When ThMn2C (space group #129) is calculated with r²SCAN+rVV10, the formation energy is -0.2 eV per atom.
When KICl2 (space group #123) is calculated with r2SCAN meta-GGA, the calculated density is 2.74 g/cm³, the ΔE vs. competing phases is 48 meV per atom and the atomisation energy per atom is 2.39 eV per atom.